Computed values

orthorhombic zinc vanadium nitride (Zn2VN3) in Cmc2_1, no. 36, temperature: 300, carriers: electrons, doping: 19
functional: r2SCAN's bands with HSE06's correction to the gap (without spin-orbit coupling)
computed band gap of the bands used: 2.35 eV

TmTh2Pt2AgSn3 in P3m1, temperature: 300, carriers: holes, doping: 19
functional: r2SCAN's bands with HSE06's correction to the gap (without spin-orbit coupling)
remark: 4f levels left out
computed band gap of the bands used: 0.54 eV